First-principles data

1. reaction HfCpCl3(g) + 2 SiH3Cl(g) → HfSi(s) + 1/2 CpH(g) + SiCl2(g) + 5/4 C2H4(g) + 3 HCl(g): r2SCAN+rVV10//rev-vdW-DF2 (remark: this method missed its lab check, putting depositions too far uphill) ΔE_elec of reaction 5.57 eV, free energy of reaction, ΔG_r, at 200 °C and a partial pressure of 1 bar for each gas 3.82 eV, free energy of reaction, ΔG_r, at 300 °C and a partial pressure of 1 bar for each gas 3.45 eV, free energy of reaction, ΔG_r, at 400 °C and a partial pressure of 1 bar for each gas 3.08 eV
2. reaction Ni(acac)2(g) + 3/2 HCHO(g) → Ni(s) + 3 C2H2(g) + 11/2 CO(g) + 11/2 H2(g), acac: acetylacetonate: optB88-vdW//rev-vdW-DF2 (remark: this method missed its lab check, putting depositions too far uphill) ΔE_elec of reaction 13.58 eV, free energy of reaction, ΔG_r, at 200 °C and a partial pressure of 1 bar for each gas 3.97 eV, free energy of reaction, ΔG_r, at 300 °C and a partial pressure of 1 bar for each gas 2.31 eV, free energy of reaction, ΔG_r, at 400 °C and a partial pressure of 1 bar for each gas 0.64 eV
3. reaction Ni(EtCp)2(g) + 1/2 Si2H6(g) → NiSi(s) + 2 cyclo[C(CHCH3)CHCHCHCH](g) + 5/2 H2(g): optB88-vdW//rev-vdW-DF2 (remark: this method missed its lab check, putting depositions too far uphill) ΔE_elec of reaction 0.28 eV, free energy of reaction, ΔG_r, at 200 °C and a partial pressure of 1 bar for each gas -1.91 eV, free energy of reaction, ΔG_r, at 300 °C and a partial pressure of 1 bar for each gas -2.29 eV, free energy of reaction, ΔG_r, at 400 °C and a partial pressure of 1 bar for each gas -2.68 eV
4. reaction Co(Me-amd)2(g) → Co(s) + 2 C2H4(g) + 4 HCN(g) + 3 H2(g), Me-amd: N,N'-dimethylacetamidinate: RPBE//rev-vdW-DF2 (remark: this method missed its lab check, putting depositions too far uphill) ΔE_elec of reaction 5.41 eV, free energy of reaction, ΔG_r, at 200 °C and a partial pressure of 1 bar for each gas -1.05 eV, free energy of reaction, ΔG_r, at 300 °C and a partial pressure of 1 bar for each gas -2.17 eV, free energy of reaction, ΔG_r, at 400 °C and a partial pressure of 1 bar for each gas -3.29 eV
5. reaction WOF4(g) + 3/2 N2H4(g) → W(s) + 3/2 N2(g) + H2O(g) + 4 HF(g): r2SCAN+rVV10//rev-vdW-DF2 (remark: this method missed its lab check, putting depositions too far uphill) ΔE_elec of reaction 1.99 eV, free energy of reaction, ΔG_r, at 200 °C and a partial pressure of 1 bar for each gas -0.93 eV, free energy of reaction, ΔG_r, at 300 °C and a partial pressure of 1 bar for each gas -1.47 eV, free energy of reaction, ΔG_r, at 400 °C and a partial pressure of 1 bar for each gas -2.03 eV
6. reaction ScCp3(g) + 3/2 [AlCl3]2(g) + 6 H2(g) → Al3Sc(s) + 3 CpH(g) + 9 HCl(g): RPBE//rev-vdW-DF2 (remark: this method missed its lab check, putting depositions too far uphill) ΔE_elec of reaction 10.71 eV, free energy of reaction, ΔG_r, at 200 °C and a partial pressure of 1 bar for each gas 8.00 eV, free energy of reaction, ΔG_r, at 300 °C and a partial pressure of 1 bar for each gas 7.41 eV, free energy of reaction, ΔG_r, at 400 °C and a partial pressure of 1 bar for each gas 6.85 eV
7. reaction Ni(iPr-amd)2(g) + 3 Al(N(CH3)2)3(g) → NiAl3(s) + HiPr-amd(g) + CH3CHCH2(g) + 9 CH3NCH2(g) + CH3CCH(g) + CH3CN(g) + 9/2 H2(g) + NH3(g), HiPr-amd: N,N'-diisopropylacetamidine, iPr-amd: N,N'-diisopropylacetamidinate: optB88-vdW//rev-vdW-DF2 (remark: this method missed its lab check, putting depositions too far uphill) ΔE_elec of reaction 14.65 eV, free energy of reaction, ΔG_r, at 200 °C and a partial pressure of 1 bar for each gas 1.83 eV, free energy of reaction, ΔG_r, at 300 °C and a partial pressure of 1 bar for each gas -0.44 eV, free energy of reaction, ΔG_r, at 400 °C and a partial pressure of 1 bar for each gas -2.72 eV
8. reaction 5 Mo(C6H6)2(g) + 3 SiH3CH3(g) → Mo5Si3(s) + 21/2 C6H6(g) + 15/2 H2(g): RPBE//rev-vdW-DF2 (remark: this method missed its lab check, putting depositions too far uphill) ΔE_elec of reaction -9.70 eV, free energy of reaction, ΔG_r, at 200 °C and a partial pressure of 1 bar for each gas -16.47 eV, free energy of reaction, ΔG_r, at 300 °C and a partial pressure of 1 bar for each gas -17.74 eV, free energy of reaction, ΔG_r, at 400 °C and a partial pressure of 1 bar for each gas -19.03 eV
9. reaction Ru(dmbd)(CO)3(g) + AlH(CH3)2(g) → RuAl(s) + 25/14 CHCCCH(g) + 3 CO(g) + 5 H2(g) + 6/7 CH4(g), dmbd: 2,3-dimethylbutadiene: r2SCAN+rVV10//rev-vdW-DF2 (remark: this method missed its lab check, putting depositions too far uphill) ΔE_elec of reaction 10.59 eV, free energy of reaction, ΔG_r, at 200 °C and a partial pressure of 1 bar for each gas 3.96 eV, free energy of reaction, ΔG_r, at 300 °C and a partial pressure of 1 bar for each gas 2.82 eV, free energy of reaction, ΔG_r, at 400 °C and a partial pressure of 1 bar for each gas 1.68 eV
10. the reaction Ru(Me-amd)2(CO)2(g) + 5 O2(g) → Ru(s) + 6 CO2(g) + 4 HCN(g) + 7 H2(g), Me-amd: N,N'-dimethylacetamidinate: RPBE//rev-vdW-DF2 (remark: this method missed its lab check, putting depositions too far uphill) ΔE_elec of reaction -13.94 eV, free energy of reaction, ΔG_r, at 200 °C and a partial pressure of 1 bar for each gas -22.25 eV, free energy of reaction, ΔG_r, at 300 °C and a partial pressure of 1 bar for each gas -23.65 eV, free energy of reaction, ΔG_r, at 400 °C and a partial pressure of 1 bar for each gas -25.07 eV
11. reaction Ni(EtCp)2(g) + 2 SiH2I2(g) → NiSi2(s) + 2 cyclo[C(CHCH3)CHCHCHCH](g) + 3 H2(g) + 2 I2(g): RPBE//rev-vdW-DF2 (remark: this method missed its lab check, putting depositions too far uphill) ΔE_elec of reaction 2.70 eV, free energy of reaction, ΔG_r, at 200 °C and a partial pressure of 1 bar for each gas 0.02 eV, free energy of reaction, ΔG_r, at 300 °C and a partial pressure of 1 bar for each gas -0.46 eV, free energy of reaction, ΔG_r, at 400 °C and a partial pressure of 1 bar for each gas -0.94 eV
12. reaction Ti(C6H6)2(g) + 3/2 SiH3Cl(g) → TiSi(s) + 2 C6H6(g) + 1/2 SiHCl3(g) + 2 H2(g): rev-vdW-DF2 (remark: this method missed its lab check, putting depositions too far uphill) ΔE_elec of reaction -1.72 eV, free energy of reaction, ΔG_r, at 200 °C and a partial pressure of 1 bar for each gas -2.80 eV, free energy of reaction, ΔG_r, at 300 °C and a partial pressure of 1 bar for each gas -3.01 eV, free energy of reaction, ΔG_r, at 400 °C and a partial pressure of 1 bar for each gas -3.23 eV
13. Mo(C6H6)2(g) + 3 N2H4(g) → Mo(s) + C6H6(g) + 6 HCN(g) + 6 H2(g): rev-vdW-DF2 (remark: this method missed its lab check, putting depositions too far uphill) ΔE_elec of reaction 5.74 eV, free energy of reaction, ΔG_r, at 200 °C and a partial pressure of 1 bar for each gas -2.21 eV, free energy of reaction, ΔG_r, at 300 °C and a partial pressure of 1 bar for each gas -3.52 eV, free energy of reaction, ΔG_r, at 400 °C and a partial pressure of 1 bar for each gas -4.84 eV
14. reaction MoI4(g) + N2H4(g) → MoN(s) + 1/2 H2(g) + 2 I2(g) + NH3(g): optB88-vdW//rev-vdW-DF2 (remark: this method missed its lab check, putting depositions too far uphill) ΔE_elec of reaction -1.08 eV, free energy of reaction, ΔG_r, at 200 °C and a partial pressure of 1 bar for each gas -1.96 eV, free energy of reaction, ΔG_r, at 300 °C and a partial pressure of 1 bar for each gas -2.10 eV, free energy of reaction, ΔG_r, at 400 °C and a partial pressure of 1 bar for each gas -2.24 eV
15. reaction 5 TiCl4(g) + 3 SiCl4(g) + 16 H2(g) → Ti5Si3(s) + 32 HCl(g): optB88-vdW//rev-vdW-DF2 (remark: this method missed its lab check, putting depositions too far uphill) ΔE_elec of reaction 28.80 eV, free energy of reaction, ΔG_r, at 200 °C and a partial pressure of 1 bar for each gas 22.99 eV, free energy of reaction, ΔG_r, at 300 °C and a partial pressure of 1 bar for each gas 21.75 eV, free energy of reaction, ΔG_r, at 400 °C and a partial pressure of 1 bar for each gas 20.54 eV
16. reaction 3 Hf(N(CH3)2)4(g) + 5 (CH3)2NNH2(g) → Hf3N4(s) + 17 CH3NCH2(g) + 12 H2(g) + NH3(g): r2SCAN+rVV10//rev-vdW-DF2 (remark: this method missed its lab check, putting depositions too far uphill) ΔE_elec of reaction 11.57 eV, free energy of reaction, ΔG_r, at 200 °C and a partial pressure of 1 bar for each gas -6.55 eV, free energy of reaction, ΔG_r, at 300 °C and a partial pressure of 1 bar for each gas -9.55 eV, free energy of reaction, ΔG_r, at 400 °C and a partial pressure of 1 bar for each gas -12.58 eV